When F on the C site complexed with Ti on the Si site in 4H-SiC in P6_3mc (4H polytype, charge 0, spin 1/2, on the hexagonal site of Si and the quasi-cubic site of C, about Cs symmetry, nucleus: Si with 3 C at 1.86 to 1.93 Å, 2.88 Å from the atom with the most spin, mean of 2 alike) is calculated with r2SCAN on HSE06 geometries, the net spin within the atom's Voronoi cell is 0.105 electrons. We ran DD-PBE0 on HSE06 geometries on Se on a lattice site complexed with an interstitial Cl atom in diamond cubic Si (charge 0, spin 1/2, about Cs symmetry, nucleus: Si with 4 Si at 2.35 to 2.36 Å, 4.65 Å from the atom with the most spin, mean of 2 alike) (remark: probably depends on the cell's size; sensitive to the k-mesh) and found that its net spin within the atom's Voronoi cell is 0.004 electrons. When Y on the Hf site complexed with an interstitial H atom in monoclinic HfO2 (charge -1, spin 1/2, about C1 symmetry, nucleus: Hf with 7 O at 2.12 to 2.24 Å and 1 H at 2.33 Å, with the most spin) is calculated with PBEsol on HSE06 geometries (remark: this charge is never the stable one), the net spin within the atom's Voronoi cell is 0.243 electrons. When N on the O site complexed with Si on the Hf site in ordered Hf0.5Zr0.5O2 in Pc (polar orthorhombic phase, Hf and Zr in alternate (001) planes, charge 0, spin 1/2, on the O site with 2 Hf and 1 Zr at a mean 2.11 Å, about C1 symmetry, nucleus: Hf with 6 O at 2.10 to 2.22 Å and 1 N at 2.25 Å, 2.25 Å from the atom with the most spin) is calculated with DD-PBE0 on HSE06 geometries (remark: this charge is never the stable one), the net spin within the atom's Voronoi cell is -0.003 electrons.